Computed values

| Crystal | Space group | measured | Method | Result |
|---|---|---|---|---|
| ordered LiBr₀.₅Cl₀.₅ | R3̄m, #166 | - | HSE06 hybrid DFT | calculated band gap 6.36 eV |
| MgSc₂ | I4/mmm, #139 | - | r2SCAN meta-GGA | density 2.62 g/cm³; cohesive energy 3.29 eV/atom; states at Fermi level 0.536 per eV per atom |
| B1 ScSe | - | - | r²SCAN+rVV10 | density 5.11 g/cm³; energy above competing phases 33 meV/atom; cohesive energy 5.29 eV/atom; states at Fermi level 0.59 per eV per atom |
| Ba2ScF7 | Immm | - | r2SCAN meta-GGA | static dielectric constant 17.5 |
| RbNaSiO3 | Aea2 | - | r2SCAN meta-GGA | formation energy -2.48 eV per atom |
| NbO₅P | P4/n, #85 | - | r²SCAN, of the electrons alone, at long wavelengths | refractive index 1.953; birefringence 0.030 |
| Br₅Cs₃Hg | I4/mcm, #140 | - | HSE06 hybrid DFT | calculated band gap 3.55 eV |
| OsIrAl2 | Fm-3m | - | r2SCAN meta-GGA | density 13.52 g/cm³; energy above competing phases 2 meV/atom; cohesive energy 6.39 eV/atom; states at Fermi level 0.40 per eV per atom |
| As₃P₃Re₃Sn | Fmm2, #42 | - | r²SCAN+rVV10 | calculated band gap 0.86 eV |
| PdGaO2 | P63/mmc | - | r2SCAN meta-GGA | net magnetic moment 0.00 μB per atom |
| ordered Ba₀.₅Sr₀.₅Pt | P6̄m2, #187 | - | r²SCAN+rVV10 | formation energy -0.83 eV per atom |
| BiHgLi₆ | P6̄m2, #187 | - | r²SCAN+rVV10 | net magnetic moment 0.11 μB per atom |
| Na₂NbO₆Ta | R3, #146 | - | HSE06 hybrid DFT | calculated least direct gap 4.27 eV |
| BaAg2CuTe3 | C2/m | - | DFT (PBEsol) | volume 25.9 Å³ per atom |
| GeP₂Zn | Pna2₁, #33 | GeP2Zn (chalcopyrite, I-42d): density 4.17 g/cm³ | r2SCAN meta-GGA | density 4.17 g/cm³; cohesive energy 3.31 eV/atom |
| C₂K₅N₇ | I4/mmm, #139 | - | HSE06 hybrid DFT | calculated least direct gap 4.00 eV |